{"formula": "CoPdSi", "sg": "P4/nmm", "case": "(100) surface, 14.0 Å film", "xc": "r²SCAN+rVV10", "work function [eV]": 4.70}
{"formula": "langasite-type Ba₃Ga₃Si₂NbO₁₄", "xc": "DD-RSH-CAM", "computed widest gap near the Fermi level [eV]": 7.171, "computed gap between filled and empty levels [eV]": 7.171}
{"formula": "Hf₃Ti₂Ge₃", "sg": "P6₃/mcm", "case": "silicon at the germanium position, site fraction 1/12", "xc": "hybrid DFT (HSE06)", "substitution energy [eV]": -0.16}
{"formula": "Na₂CdSnO₄", "sg": "P2/m", "case": "neutral sodium self-interstitial, 32 atoms/cell", "xc": "DFT (r2SCAN)", "computed widest gap near the Fermi level [eV]": 1.778, "computed gap between filled and empty levels [eV]": 0.000}